According to GFN1-xTB (tight binding), B1 GaAs has a bulk modulus of 68 GPa. Measurements on GaAs (F-43m) find a bulk modulus of 74.8 GPa (single crystal, 300 K, from single-crystal elastic constants).
According to Stillinger-Weber (force field), Cd4S2SeTe in Pm has a bulk modulus of 54 GPa.
According to DFT (LDA), GaN in P-6m2 has a bulk modulus of 105 GPa. Experimentally, GaN (P63mc) has a bulk modulus of 204 GPa (300 K).
According to MACE-MPA-0 (machine-learned potential), ZrFeH2 in Cmmm has a bulk modulus of 167 GPa.
According to DFT (PBEsol), Al3P2As in I-4m2, #119 has a bulk modulus of 82 GPa.
According to DFT (PBEsol), Ga3Li in Pm-3m, #221 (cell parameters taken from LuGa3) has a bulk modulus of 34 GPa.
At the GFN1-xTB (tight binding) level, SnZr2WS8 in P3m1 (remark: doubtful: it relaxed to a cell whose proportions differ from the given one's by over 8%) shows a bulk modulus of 49 GPa.
At the MACE-MPA-0 (machine-learned potential) level, ScSn3Si4 in Pm-3m shows a bulk modulus of 66 GPa.
At the vdW-DF-cx level, Mo2Co in Fmmm, #69 shows a bulk modulus of 280 GPa.
According to DFT (LDA), Be2PI in P3m1, #156 has a bulk modulus of 48 GPa.
At the PET-OMat-S (machine-learned potential) level, wurtzite BP shows a bulk modulus of 157 GPa. Measurements on BP (F-43m) find a bulk modulus of 169 GPa.
At the GFN1-xTB (tight binding) level, GeSi7 in Pmm2, #25 shows a bulk modulus of 83 GPa.